Formula  Space group  Method  Average interband ε₂ between 800 and 2500 nm
hexagonal YMn3B2  P6/mmm, #191  r2SCAN meta-GGA  28
Chevrel phase LiMo6Se8  -  r2SCAN meta-GGA  8.0
monoclinic Pd8ZnIn2  C2/m, #12  r2SCAN meta-GGA  35
monoclinic Y4PtPSe2  P2/m, #10  r2SCAN meta-GGA  16
tetragonal ScPt5Ga  P4/mmm, #123  r2SCAN meta-GGA  25
tetragonal Ca2Cu3AlSi4  P-4m2, #115  r2SCAN meta-GGA  16
orthorhombic V4WRu3  Pmmm, #47  r2SCAN meta-GGA  50
orthorhombic TiAlSi  Cmcm, #63  r2SCAN meta-GGA  25